Calculated properties

* TaMo (P4/nmm), 2 + 2 superlattice: DFT (PBE) electronic density of states near the Fermi level (within about 0.4 eV) 0.656 states/eV per atom
* body-centered cubic gold: DFT (PBEsol) (remark: doubtful) electronic density of states near the Fermi level (within about 0.4 eV) 0.276 states/eV per atom
* Pd (Fm-3m): DFT (PBE) (remark: doubtful: the average over energy may be far from the value at the Fermi level itself, and can even change the other way) electronic density of states near the Fermi level (within about 0.4 eV) 1.653 states/eV per atom
* delta′-LiAl3 (Pm-3m): MS2 electronic density of states near the Fermi level (within about 0.4 eV) 0.303 states/eV per atom